Computed values

We ran DD-PBE0 on HSE06 geometries on the complex formed by substitutional Si on the Zr site and substitutional Y on the Zr site in monoclinic ZrO2 [P21/c] (charge 0, spin 1/2, about C1 symmetry, nucleus: Zr with 7 O at 2.05 to 2.27 Å, 2.27 Å from the atom with the most spin) (remark: a lower, rearranged state exists) and found that its quadrupole interaction constant eQV_zz/h for zirconium-91 is -27.2 MHz and its local spin population from Voronoi analysis is -0.006 electrons.